compound, symmetry, theory, net spin moment [μ_B/atom], observed
Co2Pt6B, Fm-3m, r²SCAN, 0.0, -
Ni2GeRe2TeO14, P-31c, r2SCAN+U+rVV10, 0.0, -
Rb2Cr2O7, C2/c, r²SCAN, 0.0, -
MnAu3Sn4, P-3m1, r²SCAN, 0.5, -
MnHf(BO3)2, R-3, r2SCAN+U, 0.0, -
PdHf8Ge3AsTe8, R-3m, r²SCAN, 0.0, -
K2NaCuGeSi3, Pmn2_1, r²SCAN, 0.0, -
L12 Fe3Ge, -, r²SCAN, 1.9, saturation moment per atom 1.65 μB (cubic)